Calculated properties

At the CCSD(T)//ωB97X-D3(BJ) level, electron ionization of gaseous AlH(OH₂) with neutral loss of AlH to leave H₂O⁺ and 2 free electrons (remark: not checked against measurements; a structure keeps a stray imaginary mode) shows a thermodynamic threshold energy at 0 K of 12.91 eV.

At the PBE0-D3(BJ)//ωB97X-D3(BJ) level, the gas-phase dissociative electron attachment e⁻ + NiCl(OH) → NiCl⁻ + OH (remark: not checked against measurements; a ground state's spin is unsure) shows a thermodynamic threshold energy at 0 K of 2.30 eV.

According to PBE0-D3(BJ)//ωB97X-D3(BJ), the electron-attachment-induced cleavage of vapor-phase ZrH₃ into neutral ZrH₂ and the atomic hydrogen anion (remark: not checked against measurements) has a thermodynamic threshold energy at 0 K of 2.36 eV.

According to CCSD(T)//ωB97X-D3(BJ), gas-phase Mo(OH)₂⁺ production via e⁻ + Mo(OH)₃ → Mo(OH)₂⁺ + OH + 2e⁻ (remark: not checked against measurements) has a thermodynamic threshold energy at 0 K of 11.47 eV.

According to B2GP-PLYP-D3(BJ)//ωB97X-D3(BJ), the gas-phase dissociative ionization e⁻ + HfOI2 → HfOI⁺ + I + 2 e⁻ (remark: not checked against measurements) has a thermodynamic threshold energy at 0 K of 11.09 eV.

According to r²SCAN-D4//ωB97X-D3(BJ), the gas-phase EI fragmentation pathway SbOCl + e⁻ → SbO + Cl⁺ + 2e⁻ (remark: not checked against measurements) has a thermodynamic threshold energy at 0 K of 16.51 eV.

At the CCSD(T)//ωB97X-D3(BJ) level, the gas-phase dissociative ionization e⁻ + SnF2(NH2)2 → SnF2(NH2) + NH2⁺ + 2 e⁻ (remark: not checked against measurements) shows a thermodynamic threshold energy at 0 K of 14.31 eV.

According to PBE0-D3(BJ)//ωB97X-D3(BJ), the gas-phase ion-pair formation e⁻ + Si(NSi2H6) → Si⁻ + NSi2H6⁺ (rearranged) + e⁻ (remark: not checked against measurements) has a thermodynamic threshold energy at 0 K of 8.86 eV.

According to CCSD(T)//ωB97X-D3(BJ), the gas-phase dissociative electron attachment e⁻ + NbH5 → NbH4 + H⁻ (remark: not checked against measurements) has a thermodynamic threshold energy at 0 K of 1.67 eV.

According to r²SCAN-D4//ωB97X-D3(BJ), the gas-phase ion-pair formation e⁻ + Rh(allyl)(CO) → Rh(CO)⁻ + allyl⁺ + e⁻ (remark: not checked against measurements) has a thermodynamic threshold energy at 0 K of 9.81 eV.

At the CCSD(T)//ωB97X-D3(BJ) level, the gas-phase dissociative electron attachment e⁻ + AgCl(CNMe) → Ag(CNMe) + Cl⁻ (CNMe: methyl isocyanide) (remark: not checked against measurements) shows a thermodynamic threshold energy at 0 K of 1.02 eV.

According to PBE0-D3(BJ)//ωB97X-D3(BJ), the electron-attachment-induced cleavage of vapor-phase PH₂(CF₃) into neutral PH(CF₃) and the atomic hydrogen anion (remark: not checked against measurements) has a thermodynamic threshold energy at 0 K of 2.79 eV.